{"formula": "Ba3Ru2O10", "sg": "Cm", "xc": "Boltzmann equation in r2SCAN", "r2SCAN coherence fraction κ_C/(κ_P + κ_C) at 300 K [%]": 38, "average frequency-normalised phonon broadening at 300 K at the r2SCAN level [%]": 3.6}
{"formula": "Al₂AuRbTe₄", "sg": "P1, #1", "xc": "Boltzmann equation in r2SCAN", "r2SCAN coherence fraction κ_C/(κ_P + κ_C) at 300 K [%]": 35, "r2SCAN Boltzmann-transport lattice thermal conductivity anisotropy (highest/lowest direction) at 300 K": 1.92, "lattice contribution to the thermal conductivity along the least conducting axis at 300 K, calculated by solving the BTE with the r²SCAN functional [W/mK]": 0.17, "average frequency-normalised phonon broadening at 300 K at the r2SCAN level [%]": 4.9, "directionally averaged lattice thermal conductivity κ_L at 300 K from the r2SCAN phonon BTE [W/mK]": 0.24}
{"formula": "Ga₂O₉Tb₄", "sg": "P2₁/c, #14", "xc": "Boltzmann equation in r2SCAN", "r2SCAN coherence fraction κ_C/(κ_P + κ_C) at 300 K [%]": 20, "r2SCAN Boltzmann-transport lattice thermal conductivity anisotropy (highest/lowest direction) at 300 K": 1.25, "lattice contribution to the thermal conductivity along the least conducting axis at 300 K, calculated by solving the BTE with the r²SCAN functional [W/mK]": 2.31, "average frequency-normalised phonon broadening at 300 K at the r2SCAN level [%]": 3.3, "directionally averaged lattice thermal conductivity κ_L at 300 K from the r2SCAN phonon BTE [W/mK]": 2.58}